Simulation summary

* Zn2PI in R3m, two-dimensional structure, number of layers: 3: PBE+D3 (remark: doubtful) ionization energy 4.40 eV
* ZrSn3Se8 in P-3m1, I substituting for Se (next to 3 Sn), 1 in 24: optB88-vdW substitution energy -0.65 eV